compound  case  functional  remark  result
β-Si3N4(10-10) surface terminated with 4.5 NH2 and 4.5 NH per nm²  band of the rock of NH2 bonded to Si (the higher in wavenumber of 2 such; one mode per cell) at the reacting site after the step N-H* + Hf(NMe2)4 → N-Hf(NMe2)3* + HNMe2, 1.3 nm² surface cell  DFT (PBEsol)  not checked against measurements; the product may have lower forms; rough, from few k-points  in-plane infrared intensity Ix + Iy per cell 170 km/mol
added Re atom in a-Pd80Si20  atom relaxed after insertion at the largest voids, unweighted mean over sites  RPBE on r2SCAN geometries  not checked against measurements; a learned potential made the glass  solution energy referenced to bulk Re 2.02 eV; E_sol(TS) of the lowest-barrier hop, ref. bulk Re 2.91 eV
interstitial O near the interface of amorphous Al2O3 on amorphous In3GaZn2O8  0.3 Å into the amorphous Al2O3 from interface 1, bonded to 3 Al at charge 0, bonded to 3 Al + 1 In at charge -2  DFT (r2SCAN)  one site in one model; the defect moves or rebonds away from this site; the same calculation in HSE06 missed its lab check  defect level (0/-2) above EV of a-In3GaZn2O8 0.95 eV
(11-20) surface of GaN, otherwise clean  reaction H2O(g) + Cl* → OH* + HCl(g) (exchange with a surface group; the molecule's H atom bonds to the surface group's Cl atom, and the rest of the molecule stays on the surface) at a surface Ga atom, adsorbate on an adjacent N: H, cell area: 1.14 nm²  HSE06-D3(BJ)//r2SCAN+rVV10  not checked against measurements; no saddle was found; the barrier may be largely the molecule's release from another site  forward barrier from the adsorbed state 2.36 eV
bare W(110)  Cl atom (in AlCl2; bonded to Al, and to W of the surface) of the adsorbed product of the step AlCl3 → AlCl2* + Cl*, coverage 0.88 per nm²  PBEsol ΔSCF on r2SCAN+rVV10 geometries  not checked against measurements; the product may have lower forms  Cl 2p3/2 BE shift (after adding the work function of the surface without adsorbates, reference: Cl attached to Al in AlCl3 vapor) -2.91 eV
β-gallium(III) oxide  O vacancy defect adjacent to a Be-for-Ga substitution, charge -1, on the O site with 3 Ga at 1.84 to 1.94 Å and the Ga site with 6 O at 1.94 to 2.07 Å, atom: O with 1 Be at 1.61 Å and 3 Ga at 1.88 to 2.14 Å, 1.6 Å from the defect  DFT (r2SCAN)  the vacancy's electrons may be shared out unevenly  net Bader charge on O in the ground state -1.44 e; O Bader charge variation ΔQ with respect to the perfect lattice -0.13 e
the reaction MoO2(acac)2* + O* → MoO2(CH3C(O)CHC(CH2)O)(acac)* + OH* on Mo(321) precovered with 7.8 O per nm²  1.67 nm² cell, acac: acetylacetonate  harmonic transition-state theory on optB88-vdW//rev-vdW-DF2  the same calculation in rev-vdW-DF2 missed its lab check on clean surfaces' barriers; the layer rearranges into a higher form than its reference, and a lower one may exist; no saddle, and the path may rise further; may be too fast, as any rise to the separated fragments isn't counted  log10 of the site-normalized forward rate constant in s⁻¹ at unit coverages, 200 °C -4.0; log10 of the site-normalized forward rate constant in s⁻¹ at unit coverages, 300 °C -1.5; log10 of the site-normalized forward rate constant in s⁻¹ at unit coverages, 400 °C 0.2
CCF(a) → CF(a) + C(a) on the iridium (100) surface  -  rev-vdW-DF2  not checked against measurements  energy of reaction with all species adsorbed separately -0.80 eV